{"compound": "monoclinic Ga2Se2S", "space_group": "Cm, #8", "method": "TASK", "theoretical smallest direct gap [eV]": 1.991}
{"compound": "monoclinic Cd4MgBeSe5Te", "space_group": "Cm, #8", "method": "HSE06", "theoretical smallest direct gap [eV]": 1.766}
{"compound": "trigonal InAl5As3Bi3", "space_group": "P3m1, #156", "system": "using the InAl5As3Sb3 cell parameters", "method": "HSE06", "theoretical smallest direct gap [eV]": 0.374}
{"compound": "GeTiO4", "space_group": "P21/c", "system": "on the lattice of GeSiO4", "method": "WC", "theoretical smallest direct gap [eV]": 2.006}